Computed values

At the DFT (r2SCAN) level, an In atom (neighbours O at 2.03, 2.03, 2.13, 2.27 and 2.35 Å; nearest metal Zn at 3.08 Å; 3.29 Å from the defect) at an O vacancy holding one H (charge 0; as H on metal; the missing O was bonded to 2 In and 1 Ga; nearest metals Ga at 2.0 Å, In at 2.3 Å, In at 2.9 Å, Ga at 3.0 Å and In at 3.5 Å) in a-InGaZnO4 at a low density of 5.24 g/cm³ (remark: not checked against measurements; a learned potential made the glass; it may ionize in a larger cell; this method's Ga and In couplings were 30 to 70% too small in two measured radicals; the isotropic part lacks core polarization; this form is never the stable one in HSE06) shows an isotropic part of the ¹¹⁵In hyperfine tensor of 369 MHz, a principal value of A(¹¹⁵In) with the smallest magnitude of 363 MHz, a principal hyperfine parameter A_ii of ¹¹⁵In (second largest in magnitude) of 365 MHz and a largest-magnitude eigenvalue of the In-115 hyperfine matrix of 379 MHz. According to LAK on r2SCAN geometries, an In atom (neighbours O at 2.17, 2.19, 2.22, 2.22, 2.35 and 2.54 Å; H at 2.13 Å; nearest metal Zn at 3.09 Å; 2.12 Å from the defect) at an O vacancy with one H 2.3 Å away (charge 0; as H on metal; the missing O was bonded to 1 In and 3 Zn; the metals nearest to the vacant site are Zn at 1.7 Å, Zn at 1.8 Å, Zn at 1.8 Å, In at 2.3 Å and Ga at 3.6 Å) in amorphous In-Ga-Zn oxide (In:Ga:Zn = 1:1:4) (remark: not checked against measurements; a learned potential made the glass; it may ionize in a larger cell; the isotropic part lacks core polarization; this form is never the stable one in HSE06) has an isotropic part of the ¹¹⁵In hyperfine tensor of 99.0 MHz, a principal value of A(¹¹⁵In) with the smallest magnitude of 89.0 MHz, a principal hyperfine parameter A_ii of ¹¹⁵In (second largest in magnitude) of 90.0 MHz and a largest-magnitude eigenvalue of the In-115 hyperfine matrix of 119 MHz. According to HSE06 on r2SCAN geometries, an In atom (neighbours O at 2.10, 2.10, 2.12 and 2.13 Å; nearest metal Zn at 2.77 Å; 2.32 Å from the defect) with the most spin in its sphere at an O vacancy holding one H (charge 0; as H on metal; the missing O was bonded to 2 In and 1 Zn; nearest metals Zn at 1.8 Å, In at 2.2 Å, In at 2.3 Å, Zn at 2.9 Å and Ga at 3.5 Å) in amorphous multicomponent oxide with In, Ga and Zn cations in a mole ratio of 2:1:2 (remark: not checked against measurements; a learned potential made the glass; it may ionize in a larger cell; this method's Ga and In couplings were 30 to 70% too small in two measured radicals; the isotropic part lacks core polarization; this form is never the stable one in HSE06) has an isotropic part of the ¹¹⁵In hyperfine tensor of 2523 MHz, a principal value of A(¹¹⁵In) with the smallest magnitude of 2447 MHz, a principal hyperfine parameter A_ii of ¹¹⁵In (second largest in magnitude) of 2453 MHz and a largest-magnitude eigenvalue of the In-115 hyperfine matrix of 2668 MHz. At the HSE06 on r2SCAN geometries level, an In atom (neighbours O at 2.08, 2.13, 2.19 and 2.20 Å; nearest metal Ga at 3.05 Å; 1.87 Å from the defect) with the most spin in its sphere at an O vacancy holding one H (charge 0; as H on metal; the missing O was bonded to 2 In and 1 Zn; nearest metals In at 1.9 Å, Zn at 2.0 Å, In at 2.5 Å, Ga at 3.3 Å and In at 3.5 Å) in amorphous In-Ga-Zn oxide (In:Ga:Zn = 3:1:1) (remark: not checked against measurements; a learned potential made the glass; it may ionize in a larger cell; this method's Ga and In couplings were 30 to 70% too small in two measured radicals; the isotropic part lacks core polarization; this form is never the stable one in HSE06) shows an isotropic part of the ¹¹⁵In hyperfine tensor of 3869 MHz, a principal value of A(¹¹⁵In) with the smallest magnitude of 3766 MHz, a principal hyperfine parameter A_ii of ¹¹⁵In (second largest in magnitude) of 3767 MHz and a largest-magnitude eigenvalue of the In-115 hyperfine matrix of 4074 MHz. According to HSE06 on r2SCAN geometries, an In atom (neighbours O at 2.10, 2.11, 2.13, 2.14 and 2.26 Å; nearest metal In at 3.15 Å; 4.48 Å from the defect) at an O vacancy (charge +1; the missing O was bonded to 2 In and 1 Ga; nearest metals In at 1.8 Å, In at 2.2 Å, Ga at 2.8 Å, In at 3.2 Å and In at 3.5 Å) in amorphous In-Ga-Zn oxide (In:Ga:Zn = 10:1:1) (remark: not checked against measurements; a learned potential made the glass; it may ionize in a larger cell; this method's Ga and In couplings were 30 to 70% too small in two measured radicals; the isotropic part lacks core polarization; this form is never the stable one in HSE06) has an isotropic part of the ¹¹⁵In hyperfine tensor of 70.2 MHz, a principal value of A(¹¹⁵In) with the smallest magnitude of 67.7 MHz, a principal hyperfine parameter A_ii of ¹¹⁵In (second largest in magnitude) of 67.8 MHz and a largest-magnitude eigenvalue of the In-115 hyperfine matrix of 75.2 MHz. According to HSE06 on r2SCAN geometries, an In atom (neighbours O at 2.08, 2.08, 2.09, 2.21 and 2.25 Å; nearest metal In at 3.18 Å; 4.88 Å from the defect) at an O vacancy with one H 2.2 Å away (charge 0; as H on metal; the missing O was bonded to 2 In and 1 Ga; the metals nearest to the vacant site are Ga at 1.7 Å, In at 2.0 Å, In at 2.4 Å, Ga at 3.4 Å and Zn at 3.5 Å) in amorphous multicomponent oxide with In, Ga and Zn cations in a mole ratio of 3:1:2 (remark: not checked against measurements; a learned potential made the glass; this method's Ga and In couplings were 30 to 70% too small in two measured radicals; the isotropic part lacks core polarization; this form is never the stable one in HSE06) has an isotropic part of the ¹¹⁵In hyperfine tensor of 123 MHz, a principal value of A(¹¹⁵In) with the smallest magnitude of 118 MHz, a principal hyperfine parameter A_ii of ¹¹⁵In (second largest in magnitude) of 118 MHz and a largest-magnitude eigenvalue of the In-115 hyperfine matrix of 132 MHz. At the HSE06 on r2SCAN geometries level, an In atom (neighbours O at 2.18, 2.18, 2.19, 2.19, 2.21 and 2.27 Å; nearest metal Zn at 3.11 Å; 6.16 Å from the defect) at an O vacancy holding one H (charge 0; as H on metal; the missing O was bonded to 1 In and 3 Zn; nearest metals Zn at 1.9 Å, Zn at 2.2 Å, Zn at 2.2 Å, In at 2.7 Å and Zn at 3.1 Å) in amorphous In-Zn-O with In:Zn = 1:5 (remark: not checked against measurements; a learned potential made the glass; it may ionize in a larger cell; this method's Ga and In couplings were 30 to 70% too small in two measured radicals; the isotropic part lacks core polarization; this form is never the stable one in HSE06) shows an isotropic part of the ¹¹⁵In hyperfine tensor of 64.0 MHz, a principal value of A(¹¹⁵In) with the smallest magnitude of 62.5 MHz, a principal hyperfine parameter A_ii of ¹¹⁵In (second largest in magnitude) of 62.7 MHz and a largest-magnitude eigenvalue of the In-115 hyperfine matrix of 66.8 MHz. According to DFT (r2SCAN), an In atom (neighbours O at 2.12, 2.15, 2.16, 2.20, 2.22 and 2.26 Å; nearest metal Ga at 3.09 Å; 4.85 Å from the defect) at an O vacancy holding one H (charge 0; as H on metal; the missing O was bonded to 1 In and 2 Ga; nearest metals Ga at 1.9 Å, In at 2.2 Å, Ga at 2.3 Å, Ga at 3.1 Å and Ga at 3.5 Å) in amorphous In-Ga-O with In:Ga = 1:5 (remark: not checked against measurements; a learned potential made the glass; this method's Ga and In couplings were 30 to 70% too small in two measured radicals; the isotropic part lacks core polarization; this form is never the stable one in HSE06) has an isotropic part of the ¹¹⁵In hyperfine tensor of 95.3 MHz, a principal value of A(¹¹⁵In) with the smallest magnitude of 92.9 MHz, a principal hyperfine parameter A_ii of ¹¹⁵In (second largest in magnitude) of 93.2 MHz and a largest-magnitude eigenvalue of the In-115 hyperfine matrix of 99.9 MHz.